At the ωB97M-V/SMD//B3LYP-D4 level, the aqueous reaction H3PO4 + Sc(OH)2(OScF(OH)(H2O))(H2O) → ScF(OH)(OP(O)(OH)2)(H2O) + Sc(OH)3(H2O) (in pure water, 1 M undissociated molecules, continuum solvation only) (remark: checked against only a few measurements) shows a free-energy change ΔG from reactants to products at 25 °C of -14.3 kJ mol⁻¹ and a reaction energy (electronic, no ZPE or thermal corrections) of -12.0 kJ mol⁻¹.